| Formula | Space group | Functional | Energy of mixing from Sb2Se2Te and Sb2Se2S in the R3m structure [meV/atom] |
|---|---|---|---|
| Sb6Se6Te2S | Cm | rev-vdW-DF2 | 2.244 |